PBEsol predicts that substitutional Mg on the In site in InAl₅N₆ (P3m1) (1 out of 4) has an a-axis lattice constant of 3.141 angstrom, a c-axis lattice parameter of 15.63 angstrom, an average distance from the impurity site to the 4 nearest atoms of 2.019 angstrom and a volume change per atom of -1.155 %.

PBEsol predicts that TiNbO4 (I-4m2) has an a-axis lattice constant of 3.904 angstrom, a c-axis lattice parameter of 9.552 angstrom, a density ρ of 4.672 g/cm3, an average nearest-neighbor distance ⟨d_NN⟩ of 1.988 angstrom and a minimum nearest-neighbour distance of 1.988 angstrom.

PBE predicts that Ir₃Co₈Ni₃ (P3m1) has an a-axis lattice constant of 2.604 angstrom and a c-axis lattice parameter of 28.60 angstrom.

PBE predicts that substitutional Cd on the Ga site in zincblende GaAs (1 out of 16) has an a-axis lattice constant of 5.788 angstrom, an average distance from the impurity site to the 4 nearest atoms of 2.609 angstrom and a volume change per atom of 1.070 %.

As measured, Cr3Si (Pm-3n) has a = 4.555 Å (A15) and a density of 6.45 g/cm³. PBE predicts that Cr₃Si (Pm-3n) has an a-axis lattice constant of 4.511 angstrom, a density ρ of 6.661 g/cm3, an average nearest-neighbor distance ⟨d_NN⟩ of 2.322 angstrom and a mean Cr–neighbor distance (14 nearest neighbors) of 2.621 angstrom.

PBE gives substitutional Hf on the Ta site in TaCuS₂ (P6₃mc) (1 out of 8) an a-axis lattice constant of 3.407 angstrom, a c-axis lattice parameter of 13.24 angstrom, an average distance from the impurity site to the 6 nearest atoms of 2.540 angstrom and a volume change per atom of 1.083 %.

PBEsol gives In8PAs7 (I-42m) an a-axis lattice constant of 6.068 angstrom and a c-axis lattice parameter of 24.23 angstrom.

PBE predicts that Na substituting for Mg in Mg2CoO4 (Fd-3m) (1 in 8) has an a-axis lattice constant of 8.452 angstrom, an average distance from the impurity site to the 6 nearest atoms of 2.248 angstrom and a volume change per atom of 1.618 %.